Computed values

## alpha-AlF3 (R-3c), interstitial K
DD-RSH-CAM results
d_min(K–F), q = +1: 2.35 Å
d_min(K–F), q = 0: 2.33 Å

## O diffusion along the Σ7 (321)[-111] symmetric tilt grain boundary in fcc Cu
RPBE results
remark: the same calculation in r2SCAN missed its lab check
segregation energy relative to the most stable site in bulk Cu (negative = favourable): -0.78 eV

## formation of 2 O* from surface-bound O2 on the (111) facet of Ir with 1.2 Cp rings per nm² already adsorbed, 1.61 nm² cell
optB88-vdW//rev-vdW-DF2 results
remark: the same calculation in rev-vdW-DF2 missed its lab check on clean surfaces' barriers
Ea from the adsorbed reactant: 0.08 eV
reverse reaction barrier with respect to separately adsorbed products: 2.34 eV

## N3≡Ga• + SH near the polar-face SiO2/GaN interface, 0.6 Å into the GaN from interface 1, the Ga face, (0001), of GaN against SiO2
TASK results
remark: one site in one model; one charge is only metastable; a lower structure may be missing; the passivant also bonds to other atoms; a nearby site is lower; a lower state of another sort isn't counted; its depth differs with its charge; the same calculation in HSE06 missed its lab check
trap energy ET − EV for the +2/0 transition, with respect to the GaN valence band: -0.18 eV
trap energy ET − EV for the +1/0 transition, with respect to the GaN valence band: -0.64 eV

## non-crystalline In-Zn oxide of metal composition In:Zn = 2:1, In atom (bonded to 6 O; 3.66 Å from the defect) at interstitial H (charge -1; as H on metal; nearest metals Zn at 1.6 Å, Zn at 2.2 Å, Zn at 2.7 Å, In at 2.8 Å and Zn at 3.0 Å)
r²SCAN results
remark: not checked against measurements; a learned potential made the glass; usually not the lowest form at this charge; includes a lasting rearrangement of the glass; without the cell's charged background, about 0.2 eV higher per unit of positive charge; with the core hole its sign may differ
initial-state In 1s core-level binding energy shift relative to the In average in the defect-free film: -0.15 eV
initial-state In 1s core-level shift (CLS) from the same atom's binding energy in the pristine structure: -0.08 eV

## tantalum carbide (Fm-3m), Ga substitutional on C, rich limits set by the pure elements or spontaneous vacancies, ignoring other compounds
r²SCAN results
remark: not checked against measurements
dissolution energy of Ga from bulk Ga (Ta-rich): 4.02 eV
dissolution energy of Ga from bulk Ga (C-rich): 4.65 eV

## a-In2O3, In atom (bonded to 5 O; to 6 O without the defect; 3.22 Å from the defect) at interstitial H (charge -1; as a hydroxyl; nearest metals In at 2.5 Å, In at 2.6 Å, In at 2.7 Å, In at 2.8 Å and In at 2.9 Å)
LAK on r2SCAN geometries results
remark: such values missed their lab check, which had only other elements; a learned potential made the glass; it may ionize in a larger cell; metals trap two of the electrons, and in HSE06 such forms are almost never as stable as charge +1; includes a lasting rearrangement of the glass
QCC C_Q for In-115: 217 MHz

## Ru(EtCp)2 adsorbed on Ge(100)-(2×1), with one OH and one H on each dimer, and every OH on the same side of the row, coverage 0.78 per nm², intact
RPBE-D3//r2SCAN+rVV10 results
remark: not checked against measurements
adsorption energy, defined as E(adsorbate/surface) − E(surface) − E(free adsorbate): -0.82 eV

## non-crystalline Ga-Zn oxide of metal composition Ga:Zn = 2:1, O atom (bonded to 2 Ga and 1 Zn at 1.84 to 2.04 Å), defect-free, quenched sample 7
LAK on r2SCAN geometries results
remark: such values missed their lab check; a learned potential made the glass
¹⁷O quadrupolar coupling constant C_Q: 4.98 MHz

## a single Au adatom at a B step (with a triangular microfacet) of Al(111)
r2SCAN+rVV10 results
remark: this method missed its lab check on metal adatoms
adsorption energy at the base of the step, with respect to an isolated atom (negative means binding): -4.476 eV

## TiAl (P4/mmm), randomly placed Cl atoms on Al sites, 5.9 per 100 lattice sites, or 12% of the Al sites
GGA-PBEsol results
remark: many defects may have changed form on relaxing
typical nearest-neighbour Cl–Cl separation: 3.61 Å
typical separation of Cl from its nearest Al neighbour: 2.93 Å
typical separation of Cl from its nearest Ti neighbour: 2.39 Å
typical nearest-neighbour Al–Al separation: 2.75 Å
typical separation of Al from its nearest Ti neighbour: 2.78 Å
typical nearest-neighbour Ti–Ti separation: 2.76 Å

## MoCl5 adsorbed on the clean GaN(10-10) surface, coverage 1.01 per nm², reacted: split into MoCl3 (on Ga and N) and 2 × Cl (on Ga), 2 Mo-Cl bonds opened
rev-vdW-DF2//r2SCAN+rVV10 results
remark: not checked against measurements; other products may be lower
reactive adsorption energy relative to the gas-phase molecule (negative = exothermic): -4.37 eV

## 5-coordinated surface site of ScF3 (100), ligand transfer F* + AlCl(CH3)2 → CH3* + AlFCl(CH3), which hands CH3 to a top Sc atom (originally bonded to 5 F; already with 1 CH3 in place of as many F), 1.62 nm² cell
r2SCAN+rVV10 results
ZPE correction to the adsorption energy before reaction: 0.06 eV

## H-passivated Si(100)-2×1 surface made up of H–Si–Si–H dimers, band of the bend of CH bonded to two C (the 5th highest in wavenumber of 7 such; 2 modes per cell) at the reacting site after the step Si-H* + CoCp2 → Si-C5H5* + CoH(C5H5), 1.2 nm² cell
r2SCAN+rVV10 results
remark: not checked against measurements; the product may have lower forms
IR intensity per cell with the field normal to the surface: 7.6 km/mol

## bond-breaking step HCOOH* → COOH* + hydrogen adatom on ruthenium (0001) with a preadsorbed CO density of 5.9 nm⁻², 1.02 nm² cell
optB88-vdW//rev-vdW-DF2 results
remark: not checked against measurements
reaction energy E_rxn, non-interacting separate adsorbates: -0.54 eV

## Y on Cu's site in amorphous Cu50Ta50, mean over sites
RPBE on r2SCAN geometries results
remark: not checked against measurements; a learned potential made the glass; only 1 site gave a value; sites were chosen for an easy hop of the host's atom
Em (hop into adjacent Cu vacancy): 0.30 eV

## gas-phase ligand exchange Ir(CH2CHCHCH2)Cp + Al(CH3)3 → Ir(CH2CHCHCH2)(CH3) + Al(CH3)2Cp
ωB97X-D3(BJ) results
entropy change at 298 K and 1 bar from the separated reactants to the singlet activated complex of step 2 of 2: -200.7 J/(mol K)
zero-point part of the activation enthalpy with respect to the separated reactants in step 2 of the 2-step singlet mechanism: 5.9 kJ/mol

## ruthenium dioxide (P42/mnm), S interstitial, most stable site, S next to 3 O, host Ru displaced off the lattice sites, S taken from S2 gas
PBEsol on rescaled r2SCAN geometries results
remark: not checked against measurements; run without spin, though r2SCAN would give the crystal moments
E_sol (no ZPE): 3.00 eV
energy of dissolution (r2SCAN ZPVE included): 3.10 eV

## ditantalum nitride (P-3m1), Cu randomly substituted for Ta, 12.1 per 100 lattice sites, or 18% of the Ta sites
r2SCAN on PBEsol geometries results
approximate Ta share of the projected DOS at the Fermi level: 81 %
approximate N share of the projected DOS at the Fermi level: 8 %
approximate Cu share of the projected DOS at the Fermi level: 11 %

## MoBr4 adsorbed on a silicon-terminated Mo3Si(110) slab precovered with 7.4 chlorine atoms per nm², 1.35 nm² cell
RPBE//rev-vdW-DF2 results
remark: the same calculation in rev-vdW-DF2 missed its lab check on clean surfaces; the layer rearranges into a higher form than its reference, and a lower one may exist; it may split as it lands; it binds differently on the clean surface
weakening of adsorption relative to the clean surface (positive if weaker): 2.37 eV

## amorphous oxide with a metal composition of In:Ga:Zn = 10:1:1, O atom (bonded to 4 In; 2.69 Å from the defect) at an O vacancy holding one H (charge -1; as H on metal; the missing O was bonded to 3 In and 1 Ga; nearest metals In at 1.8 Å, Ga at 1.9 Å, In at 2.4 Å, In at 2.8 Å and In at 3.4 Å)
HSE06 on r2SCAN geometries results
remark: such values missed their lab check; a learned potential made the glass; it may ionize in a larger cell; metals trap two of the electrons, and in HSE06 such forms are almost never as stable as charge +1; the sign means little, as η is near 1
¹⁷O quadrupolar coupling constant C_Q: -2.42 MHz

## 2H-tungsten disulfide, pair made of a N substitutional on S and a Ta substitutional on W, 2H polytype, at the measured lattice, charge -1, Cs symmetry, local vibrational mode: the highest of 4
GGA-PBEsol results
harmonic wavenumber: 606 1/cm

## gaseous PdCl2(tmeda), name: dichloro(tetramethylethylenediamine)palladium
G0W0@ωB97X-D3(BJ)//ωB97X-D3(BJ) results
remark: not checked against measurements
electron binding energy of occupied level 19, numbered downward from the highest with degenerate levels taken together: 20.2 eV
electron binding energy of occupied level 20, numbered downward from the highest with degenerate levels taken together: 21.3 eV
electron binding energy of occupied level 21, numbered downward from the highest with degenerate levels taken together: 22.3 eV
electron binding energy of occupied level 22, numbered downward from the highest with degenerate levels taken together: 22.4 eV
electron binding energy of occupied level 23, numbered downward from the highest with degenerate levels taken together: 22.5 eV
electron binding energy of occupied level 24, numbered downward from the highest with degenerate levels taken together: 23.8 eV

## niobium (Im-3m), unsupported (110) film with a thickness of 1.17 nm, made, 5 atomic layers, with 6.4 H atoms/nm² adsorbed in an ordered layer on the top face
r²SCAN results
Fermi-level DOS normalized per conductor atom: 1.19 states/(eV atom)

## loss of H⁺ from [In(CH2N5)(CH3N5)(OH)(H2O)3]⁺ to give [In(CH2N5)2(OH)(H2O)3] in water, ligand, in any protonation state: 5-aminotetrazolate
r2SCAN-D4/SMD//B3LYP-D4 with 12 explicit outer waters results
remark: the same calculation in ωB97M-V/SMD missed its lab check; the method's mean absolute error on like measurements is 2.6 log units
pKa (25 °C): 6.3

## amorphous Ni60Al15N25 (a-Ni60Al15N25), melt-quenched, begun with parallel moments
GGA-PBEsol results
remark: some light atoms bonded to each other; a learned potential made the glass
mean absolute magnetic moment per atom: 0.00 Bohr magnetons
largest per-atom magnetic moment in magnitude: 0.00 Bohr magnetons

## Ni2Si (Pnma), free-standing 1.05 nm thick (001) film, 18 atomic layers, both faces Ni-terminated and cut 0.64 Å above the next Si layer
r²SCAN results
DOS at EF: 0.436 states/(eV atom)

## the gas-phase abstraction Ru(EtCp)(dmpd) + F → Ru(CH3C(CH2)CHC(CH2)CH2)(EtCp) + HF, dmpd: 2,4-dimethylpentadienyl
transition-state theory with Eckart tunneling on PBE0-D3(BJ)//ωB97X-D3(BJ) results
remark: not checked against measurements; in ωB97M-V at 300 °C it's limited by collisions, so only an upper bound; overstated, as the saddle lies below the reactants
base-10 logarithm of the limiting high-pressure rate constant k∞ in cm³ molecule⁻¹ s⁻¹ at 100 °C: -9.3
base-10 logarithm of the limiting high-pressure rate constant k∞ in cm³ molecule⁻¹ s⁻¹ at 200 °C: -9.2
base-10 logarithm of the limiting high-pressure rate constant k∞ in cm³ molecule⁻¹ s⁻¹ at 300 °C: -9.2
base-10 logarithm of the limiting high-pressure rate constant k∞ in cm³ molecule⁻¹ s⁻¹ at 400 °C: -9.2

## RhO(MeCp) adsorbed on Rh(100)
optB88-vdW//rev-vdW-DF2 results
remark: the same calculation in rev-vdW-DF2 missed its lab check; a bond is so stretched that an adsorbate may be little more than its pieces
E_form using solid Rh and CH4, H2O and H2 gases as references: 5.03 eV

## SiH2Cl2 adsorbed on Si-terminated IrSi(011) (axes b < a < c) precovered with 10.2 F per nm², 1.57 nm² cell
rev-vdW-DF2 results
remark: the surface itself rearranges; the layer rearranges into a lower form than its reference; an adsorbed state may be short-lived; it may split as it lands; the layer has a lower arrangement that the search missed; the search may have missed a lower arrangement of the layer; may include a further rebuilding of the surface
Bader net charge Q_ads: 0.18 e
adsorption-induced work function shift Δφ: -0.30 eV
top harmonic vibrational frequency of the adsorbed species: 2284 1/cm

## H interstitial near the Si(001) interface with HfO2, 7.9 Å into the Si from interface 2, the lower (001) face of Si against HfO2, bonded to 2 Si at charge +1, bonded to 1 Si at charge -1
HSE results
remark: one site in one model; its depth differs with its charge
length of the shortest bond formed by the H atom, with Si, charge state -1: 1.689 Å

## m-hafnium oxide, pair made of an Y substitutional on Hf and a Li interstitial, charge +1, spin 1/2, about C1 symmetry, nucleus: Hf with 7 O at 2.03 to 2.23 Å, 2.23 Å from the atom with the most spin
PBEsol on HSE06 geometries results
remark: a lower, rearranged state exists; the isotropic part lacks core polarization
isotropic hyperfine coupling constant of ¹⁷⁷Hf: -9.86 MHz
¹⁷⁷Hf dipolar HFC A_dip (A∥ = A_iso + 2A_dip): -0.33 MHz